First-principles data

Formula  System  Theory  Remark  Result
ferroelectric orthorhombic HfO2  Mg_Hf–Sc_Hf center, charge 0, spin 1/2, about C1 symmetry  PBEsol on HSE06 geometries  a lower, rearranged state exists; the electron may be partly the host's own  spin population summed over all Hf atoms -0.03 electrons; spin population summed over all Mg atoms 0.00 electrons; spin population summed over all O atoms 1.03 electrons; spin population summed over all Sc atoms 0.00 electrons
non-crystalline Ga-Zn oxide of metal composition Ga:Zn = 5:1  metal atom (of those within 4 Å) whose 1s level changes most at interstitial H (charge +1)  LAK on r2SCAN geometries  such values missed their lab check; a learned potential made the glass; some sites include a lasting rearrangement of the glass  mean magnitude of the ⁷¹Ga quadrupole coupling constant C_Q over the 5 sites bonded to 5 O 17.6 MHz